DFT results

We ran AM05 on gahnite (zinc aluminate) (remark: doubtful: it includes the strain energy of another functional's geometry) and found that its formation energy is -2.56 eV atom⁻¹. As measured, ZnAl2O4 (Fd-3m) has a formation enthalpy of -2071.1 kJ/mol (cubic, 298 K). We ran BEEF-vdW on Rb2CdZnBi2 (No. 187) and found that its formation energy is -0.32 eV atom⁻¹. When Sr2MgAlIn2 (No. 8) is calculated with AM05, the formation energy is -0.38 eV atom⁻¹. We ran DFT (r2SCAN) on NiSb2 (Pnnm) and found that its formation energy is -0.19 eV atom⁻¹. In the lab, it shows a formation enthalpy of -74.1 kJ/mol (ε). When IrGa2 (No. 71) is calculated with MACE-MPA-0 (machine-learned potential), the formation energy is -0.33 eV atom⁻¹. When Mg5SSeTe3 (No. 160) is calculated with r2SCAN+D3(BJ)-ATM, the formation energy is -1.21 eV atom⁻¹. We ran OFR2 on wolframite-type gallium orthotantalate and found that its formation energy is -2.53 eV atom⁻¹. When Ge2NiF6 (No. 147) is calculated with hybrid DFT (HSE06) (remark: doubtful: it includes the strain energy of another functional's geometry), the formation energy is -2.12 eV atom⁻¹. We ran DFT (PBEsol) on CoCuW2P4 (No. 164) and found that its formation energy is -0.44 eV atom⁻¹. When Ga4P3As (No. 38) is calculated with optPBE-vdW, the formation energy is -0.40 eV atom⁻¹. We ran OFR2 on Y2PdZnAl4 (No. 38) (remark: doubtful: it includes the strain energy of another functional's geometry) and found that its formation energy is -0.63 eV atom⁻¹. When aluminium diboride (AlB2) (No. 191) is calculated with optB86b-vdW, the formation energy is -0.06 eV atom⁻¹. In the lab, AlB2 (P6/mmm) shows a formation enthalpy of -67 kJ/mol (hexagonal). We ran MACE-MPA-0 (machine-learned potential) on BaMg3O4 (Pm-3m) and found that its formation energy is -2.11 eV atom⁻¹. When MoWV8 (P-1) is calculated with PET-OMat-S (machine-learned potential), the formation energy is -0.04 eV atom⁻¹. When Ge5SSe4 (C2/m) is calculated with PET-MAD-S 1.6 (machine-learned potential), the formation energy is -0.14 eV atom⁻¹. When CsLiZrF6 (No. 149) is calculated with DFT (PBEsol), the formation energy is -3.42 eV atom⁻¹. When NiAlPSe (R3m) is calculated with DFT (r2SCAN), the formation energy is -0.42 eV atom⁻¹. We ran hybrid DFT (HSE06) on WP4 (No. 15) and found that its formation energy is -0.31 eV atom⁻¹. When dicalcium pyrophosphate (Ca2P2O7) (No. 12) is calculated with optB88-vdW, the formation energy is -2.90 eV atom⁻¹. Measurements on Ca2P2O7 (beta, P41) find a formation enthalpy of -3.1458 eV/atom (298 K). When Nb2ZrC3 (No. 71) is calculated with r2SCAN+SOC, the formation energy is -0.82 eV atom⁻¹. We ran vdW-DF2 on GaAl3As4 (No. 25) and found that its formation energy is -0.57 eV atom⁻¹. We ran HSE06+D3(BJ) on In2Sb2S3Te3 (No. 166) and found that its formation energy is -0.41 eV atom⁻¹. We ran DFT-LDA on SrB2C2 (No. 140) and found that its formation energy is -0.33 eV atom⁻¹. When Cd2GeSe4 (No. 121) is calculated with r2SCAN+D3(BJ)-ATM (remark: doubtful: it includes the strain energy of another functional's geometry), the formation energy is -0.55 eV atom⁻¹.